Computed values

Q: What does LAK give for CuBiF4 (R-3m) (at 10 GPa) (remark: doubtful)?
A: The average electron effective mass is 1.11 m0.

Task: estimate the DFT (LDA) result for Hf3SnO8 (Pm-3m).
Answer: average electron effective mass 0.27 m0

Task: estimate the DFT-PBEsol result for NaCuRe2O8 (I-4) (remark: doubtful).
Answer: average electron effective mass 3.84 m0

Q: What does GLLB-SC give for rock-salt SrSe (Fm-3m) (+3% biaxial strain in the (001) plane) (remark: doubtful)?
A: The average electron effective mass is 0.43 m0.